Computed values

formula; symmetry; case; theory; result
θ-Al2O3; C2/m; N on O's site next to a vacancy of Al, charge -2, spin 1, on the Al site with 4 O at a mean 1.77 Å and the O site with 3 Al at a mean 1.83 Å, about Cs symmetry; hybrid DFT (HSE06); "summed spin population Σρ(Al) 0.02 electrons; summed spin population Σρ(N) 1.75 electrons; summed spin population Σρ(O) 0.22 electrons"
2H-AlN; -; Li–Sc defect pair (Li_Al–Sc_Al), defect charge 0, total spin 1, approximate point group Cs; DD-PBE0 on HSE06 geometries; "summed spin population Σρ(Al) 0.00 electrons; summed spin population Σρ(Li) 0.07 electrons; summed spin population Σρ(N) 1.92 electrons; summed spin population Σρ(Sc) 0.01 electrons"